Computed values

| crystal | space group | system | method | remark | result |
|---|---|---|---|---|---|
| YbCuBi | P63mc | (10-10) surface, 15.9 Å film | GGA-PBEsol | - | electronic density of states near the Fermi level (within about 0.2 eV) 2.861 states/eV per atom |
| VZnGa₂(100) surface | No. 119 | 7.3 Å thin film | GGA-PBEsol | doubtful: the cells may be in different spin or electronic states, so their differences needn't come from the stated change | electronic density of states near the Fermi level (within about 0.2 eV) 0.807 states/eV per atom |
| MgZr(100) surface | No. 129 | 9.2 Å thin film | r²SCAN | - | electronic density of states near the Fermi level (within about 0.2 eV) 1.010 states/eV per atom |
| diiron carbide(010) surface | No. 57 | 7.3 Å thin film | HSE | - | electronic density of states near the Fermi level (within about 0.2 eV) 0.209 states/eV per atom; electron spin polarization in an energy window around EF -27.30 %; highest spin magnetic moment among all atomic sites 3.195 μB |